Simulation summary

## Zr5Rh4Cu(110) slab (P4/mmm), 9.3 Å thin film
AM05 results
remark: doubtful: it includes the strain energy of another functional's geometry
E_surf: 1.79 J/m2

## CrIrGa2(110) slab (Fm-3m), 8.5 Å thin film
PBEsol results
E_surf: 1.38 J/m2

## AuCuSi(110) slab (F-43m), 4.0 Å thin film
vdW-DF3-opt1 results
E_surf: 1.05 J/m2

## SrLaO4(010) slab (Cm), 4.1 Å thin film
BLYP results
remark: doubtful: it includes the strain energy of another functional's geometry
E_surf: 0.71 J/m2